First-principles data

Within PET-OMAD-S (machine-learned potential), Li$_{4}$HgN$_{2}$ [No. 166] is found to have a bulk modulus B of 67 GPa.
Mg$_{4}$SiGe [No. 166] was studied in PET-OMAD-S (machine-learned potential), where its bulk modulus B equals 51 GPa.
Within PBEsol, GaB$_{3}$N$_{3}$As [No. 156] is found to have a bulk modulus B of 216 GPa.
Within HSE06, MgPtPd$_{2}$ [No. 123] is found to have a bulk modulus B of 155 GPa.
Cd6MgTe7 [R3m] was studied in PBEsol, where its bulk modulus B equals 40 GPa.
Within PBEsol, Cu2CdSiSeTe3 [Cm] is found to have a bulk modulus B of 59 GPa.
Within PET-MAD-S 1.6 (machine-learned potential), Li$_{2}$MgCdBiSb [No. 25] is found to have a bulk modulus B of 38 GPa.
YScSn$_{2}$ [No. 38] was studied in HSE06, where its bulk modulus B equals 73 GPa.